Simulation summary

Within ωB97M-V/SMD//B3LYP-D4, the Mo–O bond-breaking step in the wet etching of MoO₃ (modeled by the MoO₂(OH)-OMoO₂OH cluster) by CH3COOH(aq) (1 M etchant, 3 more waters treated explicitly, bond from the metal to the incoming group forms first) (remark: this method missed its lab check; includes the metal's uptake of water; the metal may hold too few waters; forms with a further bridge, which can be much lower, were left out) is found to have an electronic energy of the entrance-channel complex relative to the separated-reactant asymptote of -56.1 kJ/mol, an electronic energy of TS1 (Mo–O bond formation and H transfer) relative to the separated reactants of -48.7 kJ/mol, a ΔE_elec of Int1 (incoming non-aqua ligand coordinated to the metal, bond not yet cleaved) relative to infinitely separated reactants of -90.4 kJ/mol, an electronic energy of TS2 (Mo–O bond formation) relative to separated reactants of -44.3 kJ/mol, an electronic energy of IM2 (uncleaved, with a new non-water group attached to the metal) relative to the sum of the isolated reactant energies of -64.9 kJ/mol and a relative electronic energy of TS3 (H transfer, separated reactants set to zero) of -45.8 kJ/mol.
Within r²SCAN with HSE06 band edges, a H interstitial in CuAu-ordered GaAlAs₂ (ordered alloy, chemical potentials referenced to the elemental phases) (remark: a lower state may be missing; not checked against measurements) is found to have a formation energy with the Fermi level at midgap of 1.35 eV and a preferred defect charge q with the electron chemical potential at mid-gap of -1 e.
the formation of Ti(N(CH₃)₂)Br₃ and Al(N(CH₃)₂)2Br from TiBr₄ and Al(N(CH₃)₂)3 via gas-phase ligand exchange was studied in ωB97X-D3(BJ), where its reacting Ti-Br bond length in reactant 1 equals 2.30 Å, its Mayer bond order of the first reactant's reacting titanium–bromine bond equals 1.24, its q_Hirshfeld(Ti) in the first reactant equals 0.30 e, its length of the aluminum–nitrogen bond that reacts in the second reactant equals 1.78 Å, its Mayer bond order in reactant 2 of the Al–N bond involved in the reaction equals 1.11 and its aluminum partial charge in reactant 2 (Hirshfeld scheme) equals 0.58 e.
Within r²SCAN + Landauer transport, the fcc silver (113) grain boundary (Σ11, symmetric tilt about [11̄0]) (remark: this method missed its lab check) is found to have an area-normalized resistance of 0.0647 fΩ m², a mean probability of electron backscattering at the interface of 5.34 % and a specific Landauer conductance (per unit area) of 0.8253 ×10¹⁵ S/m².
Within ωB97M-V//ωB97X-D3(BJ), the reaction In(SiCl₃)Cl₂(g) + e⁻ → InCl₂(g) + SiCl₃⁻(g) (remark: not checked against measurements) is found to have a thermochemical reaction threshold ΔE(0 K) of -0.45 eV.
Within DFT-r2SCAN, an O atom (bonded to 3 Ga; 2.97 Å from the defect) at an O vacancy holding one H (charge -1; as H on metal; the missing O was bonded to 3 Ga; nearest metals Ga at 1.5 Å, Ga at 1.7 Å, Ga at 2.2 Å, Ga at 2.9 Å and Ga at 3.4 Å) in amorphous Ga₂O₃ (remark: not checked against measurements; a learned potential made the glass; metals trap two of the electrons, and in HSE06 such forms are almost never as stable as charge +1; includes a lasting rearrangement of the glass; without the cell's charged background, about 0.2 eV higher per unit of positive charge; with the core hole its sign may differ) is found to have an initial-state ΔBE(O 1s) vs. the O mean in the defect-free film of -0.14 eV and an O 1s BE shift (initial state only, same atom, defective minus pristine) of -0.06 eV.
interstitial Sb in organosilicate glass (SiCOH) with a CH3/Si ratio of 2/3 (charge state 0, ground-state site in each structural model, averaged over models) was studied in HSE06 on r²SCAN geometries (remark: not checked against measurements; the glass is a bond-switching model), where its solution energy with a gas-phase Sb atom as reference equals -0.24 eV.
Within r²SCAN on HSE06 geometries, the B–vacancy complex (B_Ge–V_Si) in zinc blende SiGe (an ordered alloy, charge -1, spin 1, about C3v symmetry, nucleus: Ge with 4 Si at 2.40 to 2.42 Å, 4.09 Å from the atom with the most spin, mean of 6 alike) (remark: the ground state is unsure; the isotropic part lacks core polarization) is found to have an isotropic component of the germanium-73 hyperfine tensor of -5.44 MHz and a b(⁷³Ge) (hyperfine tensor with A∥ = a + 2b) of -0.95 MHz.
Within DFT-HSE06, the nitrogen-vacancy (NV) center (N_C–V_C) in diamond (C) (minimum-energy configuration at every charge state) is found to have an Ω_rel at q = 0 of 0.1 Å3, a biaxial strain coefficient of the defect formation energy ((001) plane, tensile positive), lowest value over all orientations, charge state 0 of -51 meV/%, a maximum dE_f/dε over defect orientations for biaxial tensile strain in the (001) plane, charge state 0 of 18 meV/%, a strain derivative of the defect formation energy for uniaxial stress along [110] (tensile strain positive), charge state 0, minimum over defect orientations of -47 meV/% and a strain derivative of the defect formation energy for uniaxial stress along [110] (tensile strain positive), charge state 0, maximum over defect orientations of 62 meV/%.
rhombohedral InGaZnO₄ (R3m) with W substituting for 11.1% of the Ga (1.4×10²¹ dopants per cm³) (periodically doped crystal, Ga and Zn segregated by layer, neutral dopants in a C_s configuration, cell held at the pristine r2SCAN size and shape, no spin-orbit interaction) was studied in HSE06 on r²SCAN geometries (remark: this method missed its lab check; another form is close in energy, and other methods may prefer it), where its height of the Fermi level above the valence band top equals 4.258 eV, its doping-induced increase in optical bandgap equals 1.262 eV, its m*_e,opt equals 0.455 m₀ and its unscreened plasma energy ħω_p equals 2.03 eV.
the reaction CN* → C* + N* on Si-terminated C54-TiSi2(111) was studied in harmonic transition-state theory on rev-vdW-DF2 (remark: this method missed its lab check on barriers; the surface itself rearranges), where its log10(k_1/s⁻¹), forward step, T = 200 °C equals 2.5, its log10(k_1/s⁻¹), forward step, T = 300 °C equals 4.4, its log10(k_1/s⁻¹), forward step, T = 400 °C equals 5.7 and its log₁₀(k_−1/s⁻¹), reverse step, per site with θ = 1 for each reacting adsorbate, T = 300 °C equals -6.4.
Within DFT-PBEsol, the band of the wag of NH2 bonded to Si (mixed with the Si-N stretch of NH2 bonded to Si; 2 modes per cell) at the reacting site after the step N-H* + HfCl4 → N-HfCl3* + HCl on dimerized Si(100)-(2×1) slab with one Si–NH₂ and one Si–H bond per dimer (all Si–NH₂ on the same side of the row) (1.2 nm² per periodic cell) (remark: not checked against measurements; the product may have lower forms; rough, from few k-points) is found to have an IR intensity per cell summed over both in-plane directions of 160 km/mol.
tetragonal (P42/nmc) HfO2 with Ti on 12.5% of the cation sites (clamped to the polar phase's (001) plane at 0% biaxial strain, in its own lowest orientation, one quasi-random Hf28Ti4O64 cell) was studied in DFT-r2SCAN (remark: not checked against measurements; the tetragonal cell is distorted, and is tetragonal only on average), where its mean high-frequency relative permittivity equals 4.86.
Within r²SCAN on HSE06 geometries, Co incorporated on the Ga sublattice in InGaZnO₄ (No. 10) (Ga and Zn ordered in rows, charge 0, spin 2, about Cs symmetry, nucleus: O with 1 Ga at 1.88 Å, 2 Zn at 1.97 Å and 1 Co at 2.16 Å, 2.16 Å from the atom with the most spin) (remark: the sign means little, as η is near 1) is found to have an e²qQ/h for ¹⁷O of -2.27 MHz.
Si dangling-bond defect of the N_2O≡Si type near the interface of Si₄O₅N₂ on Si(001) (1.9 Å into the amorphous Si4O5N2 from interface 1, total charge 0, reaction: Si-H + HF → Si-F + H2) was studied in HISS + transition-state theory with a kT/h prefactor (remark: one path at one site in one model; not checked against measurements), where its base-10 logarithm of the zero-point-corrected forward rate in s⁻¹ at 125 °C equals -9.1, its base-10 logarithm of the zero-point-corrected forward rate in s⁻¹ at 400 °C equals 0.1, its base-10 logarithm of the reverse rate constant (s⁻¹) including zero-point energy at 125 °C equals -24.3 and its base-10 logarithm of the reverse rate constant (s⁻¹) including zero-point energy at 400 °C equals -8.9.
the elementary step CH₂C(O)CHCC* + * → CCCHCO* + CH₂* on Ru(101̄1) was studied in rev-vdW-DF2, where its C–C distance at the transition state (breaking bond) equals 2.00 Å, its absolute value of the transition-state imaginary frequency, frozen slab equals 386 cm-1, its net QTAIM charge on the adsorbate in the transition state equals -1.45 e and its zero-point energy correction to the forward activation energy equals -0.13 eV.
Within DFT-HSE06, oxygen vacancy in TaN(001)/amorphous HfO₂/TaN(001) capacitor stack with 4.8 nm⁻² of additional oxygen (interface 2, a-HfO₂ side, 3.8 Å from the electrode's surface plane, site bonded to 3 Hf, 8.0×10¹³ /cm²) (remark: one site in one model; includes a wider rearrangement of the stack; only its sign was checked against measurements) is found to have an electron barrier shift (positive for an increase in effective work function) of -0.23 eV.
The As–vacancy complex (As_Si–V_O) in α-quartz SiO₂ (minimum-energy configuration at every charge state) was studied in DFT-HSE06 (remark: the supercell may bias an open shell's anisotropy; not checked against measurements), where its thermodynamic transition level ε(0/-1) relative to the valence band maximum at a hydrostatic volumetric strain of -1.5% equals 5.340 eV, its thermodynamic transition level ε(0/-1) relative to the valence band maximum at a hydrostatic volumetric strain of +1.5% equals 5.295 eV, its Fermi level above E_V at which the stable charge state changes between 0 and -1, with -2% biaxial strain in the (001) plane equals 5.395 eV, its (0/-1) charge transition level above the VBM at -1% strain under uniaxial stress along [100], most favorable defect orientation equals 5.313 eV and its (0/-1) charge transition level above the VBM at +1% strain under uniaxial stress along [100], most favorable defect orientation equals 5.265 eV.
Within DFT-PBEsol, Al randomly substituted for Nb in Al₃Nb (No. 139) (D0₂₂ structure, 12.0 defects per 100 lattice sites, i.e. 48% of the Nb sublattice) (remark: a cell changed shape, which a film might not allow) is found to have a DOS at E_F of 0.37 states/(eV atom).
Within r²SCAN + spin-orbit coupling, K₆ZnBi₅ (No. 59) (relaxed using the r2SCAN functional, a the shortest axis and b the longest) (remark: without dispersion, so weakly bound layers or chains may lie too far apart; its Fermi surface is small, so slight doping could change this greatly) is found to have a mean Fermi velocity v_F of 3.18 ×10⁵ m/s.
Pca2_1 HfO₂:(Y,Si) with 6.25% Y and 3.12% Si on the cation sublattice and 1.56% charge-compensating V_O on the O sublattice (fully relaxed, single Hf₂₉Y₂SiO₆₃ SQS) was studied in r²SCAN+rVV10, where its effective coordination number of Y equals 6.7, its mean bond length around Y equals 2.257 Å, its effective coordination number of Hf equals 6.6, its mean bond length around Hf equals 2.125 Å, its effective coordination number of Si equals 4.0 and its mean bond length around Si equals 1.678 Å.
Within LDA on r²SCAN+rVV10 geometries, a free-standing (001) film of 6 cation layers cut from tetragonal (P42/nmc) HfO2 (indexed on a 3.6 × 3.6 × 5.2 Å cell, with 2 × (O added as a peroxide) on each face per 25 Å² cell) (remark: not checked against measurements) is found to have a bulk energy of the parent phase with respect to monoclinic P21/c bulk of 114.6 meV per cation.
the gas-phase oxidative-addition pathway from Co(CO)₂(NO) + CH₄ to CoH(CH₃)(CO)₂(NO) was studied in r²SCAN-D4//ωB97X-D3(BJ) (remark: the same calculation in ωB97M-V missed its lab check on activation energies; spin-contaminated), where its H(TS) − H(separated reactants) at 298 K on the singlet (S = 0) surface equals 81.3 kJ/mol.
CCHCHCHCHC adsorbed on the Si-terminated Mo₅Si₃(110) surface was studied in rev-vdW-DF2, where its Bader net charge Q_ads equals -3.28 e, its adsorption-induced work function shift Δφ for a surface area of 1.01 nm² per adsorbate equals -0.25 eV and its highest harmonic vibrational frequency of the adsorbate equals 3066 cm-1.
Within r²SCAN+rVV10 on rescaled r²SCAN geometries, a N interstitial in Ni₃Si (No. 221) (energetically preferred site, N with 6 neighboring Ni, referenced to N₂ gas) (remark: not checked against measurements) is found to have a heat of solution without zero-point correction of 1.89 eV and a solution energy including r2SCAN zero-point energy of 1.95 eV.
the RuCl₂(CO)* → RuCl₂* + CO* step on ruthenium/silicon-terminated CsCl-type RuSi(110) was studied in r²SCAN+rVV10//rev-vdW-DF2 (remark: the same calculation in rev-vdW-DF2 missed its lab check), where its intrinsic activation energy of the surface step, from the adsorbed reactant equals 1.16 eV.
the gas-phase dissociation AsH2(iPr) → AsH(iPr) + H was studied in ωB97M-V//ωB97X-D3(BJ) (remark: not checked against measurements), where its bond dissociation energy D_0 equals 3.07 eV.
Within RPBE//r²SCAN+rVV10, the etch step (*Ge)GeF3 + HF(g) → *GeH + GeF4(g) (HF breaking the last Ge-Ge back bond; once the site has reacted with 2 HF) on Ge(100)-(2×1), with one H on each dimer atom (1.28 nm² cell) (remark: not checked against measurements) is found to have an E_ads of the reactant (negative if bound) of -0.12 eV.
lanthanum-doped wurtzite AlN (25% of cation sites) with dopants filling consecutive basal planes in turn (variable-cell relaxation to zero stress, Al₃₆La₁₂N₄₈ supercell) was studied in DFT-HSE06 (remark: the cell is held, and may deform if free), where its static dielectric constant perpendicular to c at fixed strain equals 13.41 and its ε_33^S (static) equals 13.20.
Within LAK ΔSCF on r²SCAN geometries, an O atom (of a hydroxyl; neighbours Zn at 2.09 Å (which has 4 O), Zn at 2.13 Å (5 O), In at 2.19 Å (6 O); H at 0.976 Å; 0.98 Å from the defect) at interstitial H (charge -1; as a hydroxyl; nearest metals Zn at 2.3 Å, Zn at 2.5 Å, Zn at 2.6 Å, In at 2.7 Å and Zn at 3.0 Å) in a-In-Zn-O (cation ratio In:Zn = 1:3) (remark: a learned potential made the glass; it may ionize in a larger cell; metals trap two of the electrons, and in HSE06 such forms are almost never as stable as charge +1; without the cell's charged background, about 0.2 eV higher per unit of positive charge) is found to have an O 1s core-level shift (CLS) from the mean O binding energy in the pristine film of 1.87 eV.
an isolated Cu adatom on Cu(100) with in-surface Pd at a concentration of 1/4 ML was studied in r²SCAN+rVV10 (remark: this method missed its lab check on metal adatoms; the added element's arrangement is assumed), where its E_ad, free-atom reference (negative for exothermic adsorption) equals -3.413 eV.
Within transition-state theory on optB88-vdW//r²SCAN+rVV10, the reaction [C6H17N2Si]* + MoO2(acac)2 → acac* + [C6H17N2Si]MoO2(acac)* (MoO2(acac)2 = bis(acetylacetonato)dioxomolybdenum) at a full inhibitor layer of bis(dimethylamino)dimethylsilane (bound by SiMe2(NMe2)2 → SiC6H17N2* + ½ H2; 2.0 per nm²) on bare (110) face of molybdenum (1.54 nm² supercell, gas pressure 10 Pa) (remark: not checked against measurements; from a constrained structure, not a true saddle; the adsorbed precursor is ionized, so this holds only at about one per cell; the final products' energy is unknown; with estimated vibrations) is found to have a log10(net TOF / s⁻¹) at 150 °C, without competing reactions of -35.9, a log10(net TOF / s⁻¹) at 250 °C, without competing reactions of -29.5 and a log10(net TOF / s⁻¹) at 350 °C, without competing reactions of -25.6.